Task: estimate the DFT (r2SCAN) result for Ni3Sb4 (C2/m).
Answer: min. Sb–1NN distance 2.551 angstrom and longest Sb bond length in the first coordination shell 2.961 angstrom

Task: estimate the DFT (r2SCAN) result for BaSbAs2 (C2/m).
Answer: min. Sb–1NN distance 2.646 angstrom and longest Sb bond length in the first coordination shell 2.850 angstrom

Q: What does rev-vdW-DF2 give for GeSb2SeTe3 (Pm)?
A: The min. Sb–1NN distance is 2.990 angstrom and the longest Sb bond length in the first coordination shell is 3.182 angstrom.

Task: estimate the DFT (r2SCAN) result for MgZnBiSbN4 (Pc).
Answer: min. Sb–1NN distance 1.985 angstrom and longest Sb bond length in the first coordination shell 2.028 angstrom